Computed values

The (110) facet of iron fluoride FeF2 in C2/m (slab thickness = 9.2 Å) was studied in PBEsol (remark: not the ground state), where its net moment equals 1.33 μB per atom.
A neutral Zr monovacancy (V_Zr) in zirconium iron germanide Zr2Fe3Ge in P6_3/mmc (36-atom simulation cell) was studied in r2SCAN+rVV10, where its density of states within about 0.4 eV of the Fermi level equals 0.561 states/eV per atom, its spin polarisation near the Fermi level equals -16.21 %, its net spin moment of the cell equals 29.76 μB and its largest spin moment on one atom equals 2.413 μB.